Calculated properties

Task: estimate the DFT (PBE) result for neutral V_Ge (4-fold site) in CaBe₂Ge₂ [P4/nmm] (30-atom cell).
Answer: DOS near EF (about ±0.4 eV) 0.166 states/eV per atom

Q: What does DFT (PBEsol) give for neutral V_N (next to 4 Ti and 2 Zr) in ordered Zr₀.₅Ti₀.₅N [Pmmn] (32-atom cell)?
A: The DOS near EF (about ±0.4 eV) is 0.391 states/eV per atom.